{"compound": "calcium nickel tungsten oxide Ca₂NiWO₆", "space_group": "No. 14", "system": "(0 1 0) surface plane, 8.3 Å film", "method": "CHGNet 0.3.0 (machine-learned potential)", "surface energy [J/m²]": 1.01}
{"compound": "SrRuFeGe2", "space_group": "I-4m2", "system": "(100) surface, 8.2 Å film", "method": "DFT (PBEsol)", "surface energy [J/m²]": 1.46}
{"compound": "barium strontium oxide BaSr₂O₃", "space_group": "No. 71", "system": "(1 0 0) surface plane, 7.4 Å film", "method": "r²SCAN+D4", "surface energy [J/m²]": 1.10}
{"compound": "Ti2Mo3", "space_group": "R-3m", "system": "(11-20) surface, 8.8 Å film", "method": "PET-OMat-S (machine-learned potential)", "surface energy [J/m²]": 2.23}
{"compound": "UIrAl", "space_group": "P-62m", "system": "(10-10) surface, 17.7 Å film", "method": "DFT (PBEsol)", "surface energy [J/m²]": 2.00}
{"compound": "LaSnSe", "space_group": "I4/mmm", "system": "(100) surface, 6.3 Å film", "method": "DFT (LDA)", "remark": "doubtful: it includes the strain energy of another functional's geometry", "surface energy [J/m²]": 0.98}
{"compound": "FeRhNi₂ intermetallic", "space_group": "No. 139", "system": "(1 0 0) surface plane, 7.1 Å film", "method": "hybrid DFT (HSE06)", "remark": "doubtful: it includes the strain energy of another functional's geometry", "surface energy [J/m²]": 2.14}
{"compound": "RuPdGeSi", "space_group": "Pmn21", "system": "(010) surface, 11.3 Å film", "method": "BLYP", "remark": "doubtful: it includes the strain energy of another functional's geometry", "surface energy [J/m²]": 1.27}
{"compound": "tribarium tungstate(0 1 0) slab", "space_group": "No. 12", "system": "6.1 Å film", "method": "PET-MAD-S 1.6 (machine-learned potential)", "surface energy [J/m²]": 0.67}
{"compound": "PdCu₈ intermetallic", "space_group": "No. 139", "system": "(1 0 0) surface plane, 3.8 Å film", "method": "DFT (PBEsol)", "surface energy [J/m²]": 1.90}
{"compound": "cesium rhodium selenide CsRhSe₂", "space_group": "No. 160", "system": "(11-20) surface plane, 3.9 Å film", "method": "MS-PBEl", "remark": "doubtful: it includes the strain energy of another functional's geometry", "surface energy [J/m²]": 0.25}
{"compound": "Sr₂AgBi intermetallic", "space_group": "No. 225", "system": "(1 1 0) surface plane, 8.4 Å film", "method": "DFT (PBEsol)", "surface energy [J/m²]": 0.56}
{"compound": "Mg₃Y₃Au₂Ga intermetallic", "space_group": "No. 189", "system": "(10-10) surface plane, 13.1 Å film", "method": "DFT (r2SCAN)", "surface energy [J/m²]": 1.33}
{"compound": "TiCu₂ intermetallic", "space_group": "No. 63", "system": "(0 1 0) surface plane, 4.5 Å film", "method": "SevenNet-l3i5 (machine-learned potential)", "surface energy [J/m²]": 1.48}
{"compound": "WRu₅ intermetallic", "space_group": "No. 189", "system": "(10-10) surface plane, 12.2 Å film", "method": "DFT (r2SCAN)", "surface energy [J/m²]": 3.41}
{"compound": "RbScGeCl₆(11-20) slab", "space_group": "No. 149", "system": "13.3 Å film", "method": "PET-OMat-S+D3(BJ) (machine-learned potential)", "surface energy [J/m²]": 0.22}
{"compound": "barium calcium fluoride BaCaF₂", "space_group": "No. 166", "system": "(10-10) surface plane, 7.5 Å film", "method": "DFT (r2SCAN)", "surface energy [J/m²]": 0.54}
{"compound": "Ti₃Ru intermetallic", "space_group": "No. 71", "system": "(0 1 0) surface plane, 8.9 Å film", "method": "PET-OMAD-S (machine-learned potential)", "surface energy [J/m²]": 2.07}
{"compound": "SrCuTaS4", "space_group": "P21/m", "system": "(010) surface, 8.3 Å film", "method": "hybrid DFT (HSE06)", "surface energy [J/m²]": 0.12}
{"compound": "barium uranium telluride BaUTe₄", "space_group": "No. 12", "system": "(1 1 0) surface plane, 11.1 Å film", "method": "MACE-MPA-0 (machine-learned potential)", "surface energy [J/m²]": 0.38}
{"compound": "gallium aluminum arsenide Ga₃Al₂As₅", "space_group": "No. 119", "system": "(1 0 0) surface plane, 4.0 Å film", "method": "DFT (LDA)", "remark": "doubtful: it includes the strain energy of another functional's geometry", "surface energy [J/m²]": 0.72}
{"compound": "Mg5Au4Ge", "space_group": "P4/mmm", "system": "(101) surface, 9.5 Å film", "method": "MACE-MPA-0 (machine-learned potential)", "surface energy [J/m²]": 0.91}
{"compound": "Zr₂N₂Se(10-11) slab", "space_group": "No. 194", "system": "9.2 Å film", "method": "r²SCAN+rVV10", "surface energy [J/m²]": 1.97}
{"compound": "V₃Ru₂ intermetallic", "space_group": "No. 123", "system": "(1 1 0) surface plane, 6.3 Å film", "method": "r²SCAN+rVV10", "surface energy [J/m²]": 3.11}